DFT results

Q: What does r2SCAN+rVV10 give for Sn2TeSe6 [C2/m]?
A: The m_e* is 0.35 mₑ.

Task: estimate the LDA result for Al3CuRu2 [Cmmm].
Answer: density of states within about 0.2 eV of the Fermi energy 0.323 states/eV per atom